{"formula": "oxygen vacancy with 2 incorporated fluorine atoms near the interface of monoclinic HfO2(001) on amorphous SiO2", "case": "1.5 Å into the monoclinic HfO2 from interface 1", "xc": "HSE", "remark": "one site in one model; a lower state of another sort isn't counted; not checked against measurements", "binding energy (positive if bound) relative to 2 free F atoms (Fermi level at the VBM of monoclinic HfO2) [eV]": 4.87, "binding energy (positive if bound) relative to 2 free F atoms (Fermi level at mid-gap of monoclinic HfO2) [eV]": 10.55}
{"formula": "amorphous In-Ga-Zn-O (In:Ga:Zn = 1:1:4)", "case": "O atom (neighbours Ga at 1.88 Å (which has 4 O), Zn at 1.95 Å (4 O), In at 2.16 Å (6 O)), defect-free, quenched sample 6, 1 eV broadening, energy scale calibrated to ZnO's measured peak", "xc": "LAK with a full core hole on r2SCAN geometries", "remark": "such values missed their lab check; a learned potential made the glass", "oxygen K-edge XAS onset (0.25 Mb cross-section threshold) [eV]": 531.82, "spectral centroid Ec of the oxygen K-edge absorption in the range 528 to 548 eV [eV]": 538.42, "O K-edge NEXAFS peak position (1st of 2) [eV]": 533.5, "energy of the 2nd of 2 peaks in the O K-edge XANES [eV]": 538.1}
{"formula": "α-cristobalite SiO2(101) with a single-silanol density of 4.9 nm⁻²", "case": "band of the symmetric B-O stretch of OH bonded to B (mixed with the Si-O stretch of O bonded to B and Si; motion of the slab's own bonds; one mode per cell) at the reacting site before the step B-O-H* + HfCl4 → B-O-HfCl3* + HCl (earlier: BCl3 binds at O-H and loses Cl as HCl, then H2O replaces the grafted group's Cl with OH, releasing HCl (twice)), 1.6 nm² cell", "xc": "rev-vdW-DF2", "average interatomic distance in the bonds that stretch [Å]": 1.380}
{"formula": "AlN", "case": "Li-for-Al substitution next to a Ca-for-Al substitution (LiAl–CaAl), charge 0, spin 1/2, about C1 symmetry, nucleus: N with 1 N at 1.39 Å, 2 Al at 1.99 to 2.01 Å, 1 Li at 2.04 Å and 1 Ca at 2.48 Å, with the most spin", "xc": "r2SCAN on HSE06 geometries", "remark": "in a test radical the isotropic part was over 25% off the all-electron value", "isotropic part of the nitrogen-14 hyperfine tensor [MHz]": 26.9, "¹⁴N anisotropic hyperfine constant b (A∥ = a + 2b) [MHz]": 21.5}